[r²SCANh] BiSb3Se4Te2 in Cm, sulfur at the selenium position (S_Se) (site 2 of 4), 1/12 substitution: calculated widest gap near the Fermi level = 0.825 eV, calculated gap between filled and empty levels = 0.825 eV